Computed values

We ran r²SCAN+rVV10 on HNEt2 adsorbed on bare Rh(111) (coverage 1.01 per nm², intact) and found that its shortest bond from adsorbate N to surface Rh is 2.16 Å, its largest change in C-N bond length on adsorption is 0.034 Å and its largest change in C-H bond length on adsorption is -0.013 Å.